First-principles data

Task: estimate the MGGAC result for AuNCO (Pm, No. 6) (remark: doubtful).
Answer: hole effective mass (harmonic mean over directions) 0.878 m₀

Q: What does GGA-PBEsol give for Li2MgSiS2Te2 (C2, No. 5)?
A: The hole effective mass (harmonic mean over directions) is 1.505 m₀, the GH is 13.56 GPa, the E_VRH is 36.22 GPa, the Poisson's ratio νH in the Hill approximation is 0.335 and the longitudinal sound velocity vl (polycrystalline) is 4.072 km s⁻¹.

Q: What does LDA+SOC give for Xe (Im-3m, No. 229)?
A: The hole effective mass (harmonic mean over directions) is 1.762 m₀.

Q: What does PBEsol+D3(BJ) give for MgZnS2 (Pmc21, No. 26) (-1.2% uniaxial strain along [010])?
A: The hole effective mass (harmonic mean over directions) is 0.658 m₀.